Computed values

cubic TaKO<sub>3</sub>, -3.6% biaxial strain in the (001) plane / GGA-PBEsol / E<sub>strain</sub>: 60.24 meV atom⁻¹ / mean in-plane stress σ<sub>∥</sub> (positive = tensile): -22.64 GPa
VHfS<sub>4</sub>, freestanding sheet, +1.6% uniaxial strain in its plane, at right angles to a shortest lattice vector / MACE-MPA-0 (machine-learned potential) / E<sub>strain</sub>: 1.767 meV atom⁻¹ / uniaxial stress as force per unit width (positive for tension): 1.008 N/m